With optB88-vdW//r2SCAN+rVV10, we obtain for the reaction F* + Hf(MeCp)2Me(OMe) → OMe* + Hf(MeCp)2MeF (Hf(MeCp)2Me(OMe) = methoxo(methyl)bis(methylcyclopentadienyl)hafnium) on F-terminated amorphous HfO2 (6.7 F nm⁻²) (1.19 nm² supercell) (remark: r2SCAN+rVV10 missed its lab check on barriers; one patch of a glass that a learned potential made; the saddle may be that of another motion; the slab has a lower form) an activation barrier (from the adsorbed state) of 0.86 eV and a transition-state energy (relative to the separated reactants) of -1.17 eV.
Calculations on the reaction CCTBA → Co2(CO)5(C6H10)* + CO* (CCTBA = dicobalt hexacarbonyl tert-butylacetylene) at a full inhibitor layer of butanethiol (bound by BuSH → C4H9S* + ½ H2; 5.6 per nm²) on bare TiN(100) slab (1.78 nm² supercell) with optB88-vdW//r2SCAN+rVV10 (remark: not checked against measurements; from a constrained structure, not a true saddle; its electronic state is in doubt; the reference layer relaxed to a lower form) yield an activation barrier (from the adsorbed state) of 6.65 eV.